First-principles data

tetragonal Al12 Mo2 Nb1 Ti1 (space group I4/mmm, #139), Mo(Al)[0] defect (next to 8 Al, 2 Nb and 2 Ti), 32-atom cell by r²SCAN -> mean outward shift of the defect site's first shell of neighbours -0.009 Å, largest shift of a host atom 0.035 Å
monoclinic As5 Ga2 In6 Sb3 (space group Cm, #8) by HSE -> calculated widest gap near the Fermi level 0.215 eV, calculated gap between filled and empty levels 0.215 eV